RPBE run on NiSi (space group Pnma), tungsten replacing silicon (remark: not checked against measurements) finished: ΔE_f relative to the most stable W site (Ni-rich limit set by E_f = 0 for a native defect) = 0.09 eV, ΔE_f relative to the most stable W site (Si-rich limit set by E_f = 0 for a native defect) = 3.83 eV, ΔE_f relative to the most stable W site (midpoint chemical potentials) = 1.96 eV
transition-state theory on r2SCAN+rVV10 run on clean W(110), reaction MoCl5 → MoCl4* + Cl* at a full inhibitor layer of trimethoxy(propyl)silane (bound by Si(nPr)(OMe)3 → SiC5H13O2* + CH2O* + ½ H2; 2.0 per nm²), 10 Pa gas pressure, 1.48 nm² cell (remark: not checked against measurements; an unconfirmed saddle; the product can fall back, so it assumes a further step that takes 1 s; the reference layer relaxed to a lower form; with estimated vibrations) finished: log₁₀ of the net reaction rate per surface site (s⁻¹) at 250 °C, side reactions ignored = -3.0, log₁₀ of the net reaction rate per surface site (s⁻¹) at 400 °C, side reactions ignored = -2.1, log₁₀ of the net reaction rate per surface site (s⁻¹) at 550 °C, side reactions ignored = -1.7